Calculated properties

Q: What does HSE06+D3(BJ) give for SnPt2SSe5 (space group P3m1)?
A: The computed band gap is 0.00 eV.